Compound  Space group  Case  Functional  Remark  Result
KCdSb  P4/nmm  (100) surface, 4.8 Å film  MACE-MPA-0 (machine-learned potential)  -  γ$_{surf}$ 0.35 J/m²
silica (SiO$_{2}$)  -  slab model of the (0001) surface, about 7 Å thick, with Se for the outermost O  r2SCAN  -  ionization energy 6.74 eV
NTiW (11$\bar{2}$0)  P3m1, No. 156  4.5 Å film  PBEsol  -  γ$_{surf}$ 2.94 J/m²
GeSi9  R3m  Mg substituting for Si (site 5 of 9), 1 in 36  PBEsol  -  lattice parameter a 3.856 Å; lattice constant c 47.79 Å; avg. dopant–NN distance (4 neighbors) 2.570 Å; volume change per atom 1.020 %
AlW$_{2}$ (001)  Fmmm, No. 69  13.1 Å film  r2SCAN  -  work function Φ 5.68 eV
AlIn$_{6}$ (100)  C2/m, No. 12  5.8 Å film  PBE  -  work function Φ 3.91 eV
rorisite (CaClF)  -  -  r2SCAN  -  average electron effective mass 0.65 mₑ
CdMnSe$_{2}$  Cm, No. 8  neutral point defect H$_\text{i}$, 32-atom cell  HSE06  -  calculated maximum bandgap in the neighbourhood of the Fermi energy 1.778 eV; calculated E$_{gap}$ (HOMO-LUMO) 1.778 eV; total magnetization of the cell 1 μ_B; maximum spin magnetic moment on a single atom 4.408 μ_B
PbSSnTe (11$\bar{2}$0)  R3m, No. 160  8.6 Å film  LDA  -  electron affinity (EA) 4.00 eV
Al2InGaN2As2  Cmm2  -  PBE  doubtful: the cell and its end members may not have kept one structure  mixing energy relative to In$_{3}$GaN$_{2}$As$_{2}$ and Al$_{3}$GaN$_{2}$As$_{2}$ in the Cmm2 structure 2.093 meV atom⁻¹
HfSe$_{4}$Ti  P$\bar{3}$m1, No. 164  neutral point defect V$_\text{Hf}$, 24-atom cell, from the pure elements  r²SCAN+D3(BJ)  -  formation enthalpy 7.79 eV
IrRu  P4/mmm, No. 123  -  PBEsol  -  heat of formation -0.03 eV atom⁻¹
zinc-blende ZnS  F-43m  (110) surface, 7.7 Å film  PET-OMAD-S (machine-learned potential)  -  γ$_{surf}$ 0.50 J/m²
Mg$_{7}$O$_{8}$Zn  Cmmm, No. 65  -  r2SCAN  -  lattice parameter a 5.949 Å; unit cell dimension b 11.90 Å; lattice constant c 4.205 Å
AuPt$_{3}$ (001)  C2/c, No. 15  9.1 Å film  MACE-MPA-0 (machine-learned potential)  -  γ$_{surf}$ 1.32 J/m²
zirconium molybdate (ZrMo$_{2}$O$_{8}$)  P$\bar{3}$m1, No. 164  2D sheet, 1 layer  vdW-DF-cx  -  energy of cleavage 0.51 J/m²